Calculated properties

crystal; symmetry; functional; long-wavelength refractive index; high-frequency relative permittivity; n(589 nm); long-wavelength Δn; birefringence Δn at 589 nm; E_onset (direct absorption, α = 1/μm) [eV]
InGa7N8; Cm; r2SCAN shifted to the HSE06 gap; 2.27; 5.16; 2.37; 0.027; 0.030; 2.72